compound, symmetry, case, measured, method, remark, result
ZrRh, Pm-3m, at 4 GPa, "ZrRh (phase not stated) at ambient pressure: band gap 0 eV (a metal, no gap)", PBE, -, computed band gap 0.0 eV
platinum diselenide, -, "2D sheet, in-plane εxx = εyy = +1.5%", -, PBEsol+SOC, -, electron affinity 4.4 eV
MgSiO3, R3c, -, -, LDA, -, hole mass (harmonic mean over directions) 1.786 m_e
TaNb5C2N4, C2/m, +0.8% biaxial strain in the (010) plane, -, PBE, -, "density of states within about 0.4 eV of the Fermi level 0.382 states/eV per atom; energy relative to the unstrained cell 2.306 meV/atom; mean in-plane stress, positive in tension 4.273 GPa"
TaNb2CN2, Immm, -, -, PBE, -, lattice constant a 3.134 Å; lattice constant b 4.433 Å; lattice constant c 9.445 Å; density 10.30 g/cm³; mean distance to the nearest neighbour 2.194 Å
InBAsBi, R3m, at the lattice parameters of InBAsSb, -, r²SCAN, doubtful, density of states within about 0.2 eV of the Fermi level 0.028 states/eV per atom
MgCdHgSe3, P3m1, "(11-20)-plane biaxial strain: +1.6%, cell clamped out of plane", -, HSE06@PBE, -, computed smallest direct gap 0.933 eV
NiAs-type CuSn, -, -, -, PBEsol, -, bulk modulus 92 GPa